Computed values

Li2MgSiS4 in I-4 by r2SCAN → ΔH_f -1.36 eV/atom
NiTlSe in C2/m by PBEsol → ΔH_f -0.20 eV/atom
Sn3BaS4 in Cmmm, No. 65 by PBEsol → ΔH_f -0.83 eV/atom
Pt3Pd9Hf2Sc2 in Cm, No. 8 by r²SCAN-L (remark: doubtful: it includes the strain energy of another functional's geometry) → ΔH_f -0.91 eV/atom
Mg6STe5 in P3m1, No. 156 by PET-MAD-S 1.6 (machine-learned potential) → ΔH_f -1.15 eV/atom
AuZrMg2 in I4/mmm, No. 139 by PET-OMat-S (machine-learned potential) → ΔH_f -0.31 eV/atom
Ga4MoVTi in I-4m2, No. 119 by r²SCAN+SOC → ΔH_f -0.30 eV/atom
Mo2SnS8 in P-3m1, No. 164 by r²SCAN+D3(BJ) → ΔH_f -0.23 eV/atom
C7H5As in Pc, No. 7 by PET-OMAD-S+D3(BJ) (machine-learned potential) → ΔH_f 0.36 eV/atom
SnMgPb3Se5 in R-3m, No. 166, ordered, space group R-3m, 33% unlike pairs by PET-OMat-S (machine-learned potential) → ΔH_f -0.65 eV/atom
Cu2Mo5 in C2/m, No. 12 by r2SCAN → ΔH_f 0.33 eV/atom
Nb2Sr2O7 in C2/m, No. 12 by PBEsol → ΔH_f -2.98 eV/atom